formula  space group  case  theory  mean lattice thermal conductivity at 300 K by the Boltzmann equation in r2SCAN+U [W/(m K)]  lattice thermal conductivity in its worst direction at 300 K by the Boltzmann equation in r2SCAN+U [W/(m K)]  ratio of the best direction's lattice thermal conductivity to the worst's at 300 K by the Boltzmann equation in r2SCAN+U  mean width of the phonons, as a share of their frequency, at 300 K by the Boltzmann equation in r2SCAN+U [%]  share of the lattice thermal conductivity that is tunnelling between modes at 300 K by the Boltzmann equation in r2SCAN+U [%]  mean lattice thermal conductivity in r2SCAN+U at 300 K in grains of 50 nm [W/(m K)]
TiW3O8  Pm  temperature: 300, grain: 50  Boltzmann equation in r2SCAN+U  8.78  7.00  1.41  1.23  4.65  3.5